First-principles data

DFT-r2SCAN gives an arsenic dangling bond with two Ga neighbours and one Al neighbour plus an added F atom, near an Al2O3/GaAs(001) (As-terminated) interface (bottom As-terminated (001) GaAs/Al2O3 interface #2, site 1.0 Å into GaAs) (remark: one site in one model; the site was built around H, so may be tight; a lower structure may be missing; the passivant doesn't stay bonded at the defect; the defect moves or rebonds away from this site; not checked against measurements) a binding energy (positive if bound) relative to interstitial F 8.9 Å into the GaAs, Fermi level at the CBM of GaAs of 1.98 eV.